Computed values

Cr1 F6 Sc1 (#225) / r2SCAN+U / magnetic moment per atom 0.0 Bohr magnetons per atom
MgV5O12 (P1) / HSE / ΔE<sub>f</sub> -2.5 eV per atom
Tc1 W4 (#87) / r²SCAN / calculated density 17.73 g/cm^3 / energy relative to the most stable decomposition products 30 meV per atom / E<sub>coh</sub> 7.60 eV per atom / electronic DOS g(E<sub>F</sub>) 0.66 per eV per atom
Cu3 Ga4 Mn9 (#123) / r²SCAN / elastic shear modulus 45 GPa / elastic modulus 118 GPa
Cu1 F2 Mg1 O1 (#10) / r²SCAN / ΔE<sub>f</sub> -2.5 eV per atom
Cu1 O3 W1 (#2) / r²SCAN / magnetic moment per atom 0.0 Bohr magnetons per atom
Bi2Mo3O12 (P21/c) / r2SCAN+rVV10 / K<sub>0</sub> 65 GPa
B1 W6 (#69) / r²SCAN / calculated density 18.11 g/cm^3 / energy relative to the most stable decomposition products 192 meV per atom / E<sub>coh</sub> 7.64 eV per atom / electronic DOS g(E<sub>F</sub>) 0.48 per eV per atom
BaY2WTe6 (P-1) / r²SCAN / ΔE<sub>f</sub> -1.3 eV per atom
B4 Cd1 Hf3 (#166) / r²SCAN / shear strain corresponding to the ideal shear strength 9 % / ideal shear strength on the (001) plane along the a axis 5.1 GPa
Ge1 H6 K2(211) slab (#225) / r²SCAN / surface energy γ 0.1 J/m^2
ThCo2Tl (Pmma) / r²SCAN / ΔE<sub>f</sub> -0.1 eV per atom
C1 Fe1 O4 Tl1 (#29) / r2SCAN+U / magnetic moment per atom 0.0 Bohr magnetons per atom
B1 Mn1 W1(100) slab (#69) / r²SCAN / surface energy γ 2.8 J/m^2
Sr2AlSbO5 (I4/mmm) / r²SCAN / magnetic moment per atom 0.0 Bohr magnetons per atom
ordered AgThNTe<sub>0.5</sub>Se<sub>0.5</sub> (#99) / r²SCAN / ΔE<sub>f</sub> -1.4 eV per atom
Al1 Mo1 S5 Zr1 (#119) / r2SCAN+rVV10 / calculated density 3.95 g/cm^3 / energy relative to the most stable decomposition products 21 meV per atom / E<sub>coh</sub> 5.23 eV per atom / electronic DOS g(E<sub>F</sub>) 0.19 per eV per atom
Li2AgF6 (P42/mnm) / HSE / theoretical bandgap 2.1 eV
beta-cobalt pyroarsenate / r2SCAN+U (remark: the crystal is unstable) / energy required to liberate one O<sub>2</sub> molecule 2.61 eV per molecule
MnCo2CuInSi (Cm) / r²SCAN / ΔE<sub>f</sub> -0.1 eV per atom
CrS (chromium(II) sulfide) (#131) / HSE / theoretical lowest direct bandgap 2.85 eV
LiAlH<sub>4</sub> (lithium aluminum hydride) (#65) / r2SCANh / ΔE<sub>f</sub> -0.2 eV per atom; vs measured: LiAlH4 (monoclinic, P21/c): formation enthalpy = -117 kJ/mol (298.15 K)
Al2 Li3 Mn1 Nb1 O7 (#29) / r2SCAN+U / theoretical bandgap 1.4 eV
C4 Co3 Li1 Y4 (#69), double counting: fixed, bands: r2scan, kelvin: 600 / r2SCAN+DMFT at 600 K with a fixed double counting / magnetic-ion contribution to the states at the poorer edge of the DMFT gap (0 if there is no gap or a wide band sets it) 0.00 %